Calculated properties

r²SCAN run on tetragonal Ni₁₅Zn₄Ga intermetallic (space group P4/mmm) finished: average volume per atom = 11.0 Å3/atom
r2SCAN+rVV10 run on monoclinic ordered Rb₀.₄Li₀.₆Br (space group C2/m) finished: average volume per atom = 28.1 Å3/atom